Computed values

formula & symmetry & case & theory & remark & result & experiment \\
\hline
Zn3CoN & P4/mmm & - & DFT-HSE06 & doubtful & average volume per atom 12.7 Å³ per atom & - \\
8H-carborundum & - & - & vdW-DF-cx & - & computed min. direct gap 2.826 eV & SiC (cubic, F-43m): smallest direct gap = 6.0 eV (300 K) \\
La2AsTe & R-3m & biaxially strained by -0.5% in the (11-20) plane & PET-OMat-S (machine-learned potential) & - & lowest zone-center optical phonon frequency (negative if imaginary) 95.41 cm^-1 & - \\
MgGa3 & Pm-3m & - & DFT-r2SCAN & - & a-axis length 4.148 Å; mass density 5.432 g/cc; mean nearest-neighbor separation 2.933 Å & - \\
KVOBr3Cl & P1 & biaxially strained by +1.5% in the (001) plane & optPBE-vdW & - & average volume per atom 27.4 Å³ per atom & - \\
Ti3STe5 & P3m1 & - & r²SCAN+rVV10 & - & density of states within about 0.2 eV of the Fermi energy 0.416 states/eV per atom; shear modulus (VRH average) 20.24 GPa; Young's modulus (Voigt–Reuss–Hill average) 49.79 GPa; single-crystal elastic constant C11 90.79 GPa; single-crystal elastic constant C12 22.63 GPa; single-crystal elastic constant C13 12.54 GPa & - \\
InBPSb & P21/m & - & DFT-PBEsol & - & B-site bond length averaged over the 4 nearest neighbours 2.289 Å & - \\
RbAsCl4 & C2 & - & DFT-PBEsol & - & a-axis length 10.07 Å; unit-cell edge length b 5.348 Å; cell parameter along the c axis 7.776 Å; mass density 2.622 g/cc; mean nearest-neighbor separation 2.487 Å; mean Cl NN distance 2.339 Å & - \\
Ti4NbC4 & I4/m & - & GFN1-xTB (tight binding) & without LO-TO splitting & maximum zone-center phonon frequency (no LO-TO splitting) 594 cm^-1 & - \\
Y3PdAg2 & C2/m & - & TM & - & density of states within about 0.4 eV of the Fermi energy 0.735 states/eV per atom & - \\
Fr4BiAsSb4 & Fmm2 & - & DFT-PBEsol & - & ΔHf -0.29 eV/atom & - \\
scheelite lutetium orthoniobate & I4_1/a & under biaxial strain of +1% in the (001) plane, other dimensions fixed & DFT-r2SCAN & - & static dielectric constant κ 19.8 & unstrained LuNbO4 (C2/c): static permittivity = 17.4 (ceramic, microwave frequency (GHz)) \\
HfPdNiAl & P6_3mc & - & DFT-PBEsol & - & density of states within about 0.2 eV of the Fermi energy 0.595 states/eV per atom; shear modulus (VRH average) 62.68 GPa; Young's modulus (Voigt–Reuss–Hill average) 167.2 GPa; single-crystal elastic constant C11 257.4 GPa; single-crystal elastic constant C12 130.8 GPa; single-crystal elastic constant C13 116.9 GPa & - \\
Sc6AlN7 & Immm & - & HISS & - & average volume per atom 10.8 Å³ per atom & - \\
scheelite hafnium germanate & - & biaxially strained by -1.2% in the (001) plane & AM05 & - & strain energy 4.599 meV/atom; avg. in-plane stress (+ = tension) -6.104 GPa & - \\
Pd9In2Sn & P-3m1 & - & DFT-PBEsol & - & ΔHf -0.48 eV/atom & - \\